An ordered monolayer of the aminosilane C8H21NSi (O-H* + R-SiMe2(NMe2) → O-SiMe2R* + HNMe2, R = butyl) on hydroxylated wurtzite ZnO(0001), with 5.6 bridging OH per nm² (2.22 molecules/nm², 2 per cell) was studied in rev-vdW-DF2 (remark: the polar slab has an unscreened field), where its number of gauche bonds in the tails equals 0 per cell, its mean number of bonds to the surface equals 1 per molecule and its mean bond length from the molecule's Si to the surface's O equals 1.65 Å. Within HSE06 on r2SCAN geometries, an O atom (of a hydroxyl; neighbours Ga at 1.86 Å (which has 4 O), Zn at 2.02 Å (4 O); H at 0.986 Å; 0.99 Å from the defect) at interstitial H (charge +1; as a hydroxyl; nearest metals Ga at 2.3 Å, Ga at 2.3 Å, Zn at 2.4 Å, Ga at 2.7 Å and Zn at 3.0 Å) in amorphous Ga-Zn oxide (Ga:Zn = 1:1) (remark: such values missed their lab check; a learned potential made the glass; includes a lasting rearrangement of the glass; the sign means little, as η is near 1) is found to have a quadrupole coupling C_Q of ¹⁷O of 6.23 MHz and a field-gradient asymmetry η of 0.80. Within transition-state theory on rev-vdW-DF2//r2SCAN+rVV10, the reaction O-Mn(iPr-amd)* + H2O → O-Mn(OH)* + HiPr-amd (co-reactant's ligand exchange; following O-H* + Mn(iPr-amd)2 → O-Mn(iPr-amd)* + HiPr-amd; the grafted Mn is bonded to one O and one OH of the surface; iPr-amd = N,N'-diisopropylacetamidinato) on α-cristobalite SiO2(101) terminated by 4.9 non-geminal single silanol groups per nm² (slab model with a 1.63 nm² lateral cell) (remark: r2SCAN+rVV10 missed its lab check on barriers; a higher saddle may lie on the way; a lower path may exist; the products lie above the transition state; the saddle may be that of another motion) is found to have a log10 of the rate of crossing the barrier in s⁻¹ (from the gas at 1 Torr, per free site, 100 °C) of 3.7, a log10 of the rate of crossing the barrier in s⁻¹ (from the gas at 1 Torr, per free site, 200 °C) of 3.6, a log10 of the rate of crossing the barrier in s⁻¹ (from the gas at 1 Torr, per free site, 300 °C) of 3.6, a log10 of the rate of crossing the barrier in s⁻¹ (from the gas at 1 Torr, per free site, 400 °C) of 3.6, a log10 of the rate constant of crossing the barrier in s⁻¹ (from the adsorbed state, 100 °C) of 5.5 and a log10 of the rate constant of crossing the barrier in s⁻¹ (from the adsorbed state, 200 °C) of 7.4. Within r2SCAN+rVV10//rev-vdW-DF2, OCHCH2CO* → CHCH2CO* + O* on Ir(100) (remark: not checked against measurements) is found to have a reaction energy (each species adsorbed separately) of -0.22 eV.